Formula; Case; Functional; V/N [A^3/atom]
wurtzite magnesium selenide; (10-10) in-plane biaxial strain of -1.5%; hybrid DFT (HSE06); 26.0